Computed values

- Ti<sub>3</sub>Sn (space group No. 221): vdW-DF2 N(E) within ~0.4 eV of E<sub>F</sub> 1.638 states/eV per atom
- CoPd<sub>2</sub>Pt (space group No. 160): GGA-PBEsol magnetic moment 0.73 Bohr magnetons per atom
- ordered InP<sub>0.625</sub>As<sub>0.375</sub> (space group No. 156), In<sub>i</sub><sup>0</sup> center, 48-atom supercell: HSE calculated widest gap in the density of states around E<sub>F</sub> 0.455 eV, calculated energy of the lowest unoccupied state relative to the highest occupied state 0.000 eV
- ordered K<sub>0.2</sub>Na<sub>0.8</sub>I (space group No. 71), Ca<sub>K</sub> center, site fraction 1/5: r²SCAN a-axis lattice constant 4.663 Å, b lattice parameter 6.637 Å, lattice parameter c 23.31 Å, average bond length at the dopant site (6 nearest neighbors) 3.185 Å, change in average atomic volume 0.270 %
- LaRu<sub>2</sub>Si<sub>2</sub>N (space group No. 139): HSE N(E) within ~0.2 eV of E<sub>F</sub> 0.151 states/eV per atom
- NbPt<sub>7</sub> (space group No. 12), Nb<sub>Pt</sub><sup>0</sup> center (next to 2 Nb and 10 Pt), 32-atom supercell: GGA-PBEsol N(E) within ~0.4 eV of E<sub>F</sub> 0.752 states/eV per atom
- (100) CaRh<sub>2</sub>Al<sub>2</sub> surface (space group No. 127), film 7.4 angstroms in thickness: HSE N(E) within ~0.2 eV of E<sub>F</sub> 0.310 states/eV per atom
- Y<sub>6</sub>ScInN<sub>8</sub> (space group No. 10), Sc<sub>i</sub><sup>0</sup> center, 32-atom supercell, elemental reference states: HSE (remark: doubtful: it includes the strain energy of another functional's geometry) ΔE<sub>f</sub> 5.36 eV
- B3 MgTe, Ge<sub>Mg</sub> center, site fraction 1/27: HSE a-axis lattice constant 6.474 Å, average bond length at the dopant site (4 nearest neighbors) 2.897 Å, change in average atomic volume 0.493 %
- InGa<sub>5</sub>P<sub>4</sub>As<sub>2</sub> (space group No. 8), Cd<sub>Ga</sub> center (site 4 of 5), site fraction 1/15: r²SCAN a-axis lattice constant 14.83 Å, b lattice parameter 3.930 Å, lattice parameter c 9.479 Å, average bond length at the dopant site (4 nearest neighbors) 2.572 Å, change in average atomic volume 1.001 %
- Hf<sub>4</sub>S<sub>3</sub>Se<sub>4</sub>Te (space group No. 6), Li<sub>i</sub><sup>0</sup> center, 24-atom supercell: HSE06+D3(BJ) calculated widest gap in the density of states around E<sub>F</sub> 0.463 eV, calculated energy of the lowest unoccupied state relative to the highest occupied state 0.000 eV
- Hf<sub>2</sub>RuAl<sub>3</sub> (space group No. 166), Al<sub>Hf</sub><sup>0</sup> center, 24-atom supercell, elemental reference states: GGA-PBEsol ΔE<sub>f</sub> 0.78 eV